Computed values

According to HSE, La2ScGaO6 in C2/m has a ΔHf of -3.23 eV atom⁻¹.
At the RPA@r²SCAN level, magnesium zirconate in Amm2 (remark: doubtful: it includes the strain energy of another functional's geometry) shows a ΔHf of -2.99 eV atom⁻¹.
At the HSE level, LiBa2Fe2N3 in C2/c shows a ΔHf of -0.61 eV atom⁻¹.
At the HSE level, SrZnF4 in Cmcm shows a ΔHf of -3.23 eV atom⁻¹.
According to HSE, WNb2Pt in Amm2 (remark: doubtful: it includes the strain energy of another functional's geometry) has a ΔHf of -0.22 eV atom⁻¹.
At the GGA-PBEsol level, MgCdZn4Se6 in Cm shows a ΔHf of -0.73 eV atom⁻¹.
According to RPA@r²SCAN, HfTeSe4 in P2/m has a ΔHf of -0.71 eV atom⁻¹.
At the GGA-PBEsol level, Zr3ScPt4Pd8 in I4/mmm shows a ΔHf of -0.96 eV atom⁻¹.
According to r²SCAN, NaMoW2Se3 in P21/m has a ΔHf of -0.61 eV atom⁻¹.
According to SCAN, Au2CdZn in P4/mmm (started as P4/mmm) (remark: doubtful: it includes the strain energy of another functional's geometry) has a ΔHf of -0.26 eV atom⁻¹.
At the HSE level, Zn3MnO4 in Pmmm shows a ΔHf of -1.52 eV atom⁻¹.
According to LDA, UV2 in Fd-3m has a ΔHf of 0.21 eV atom⁻¹.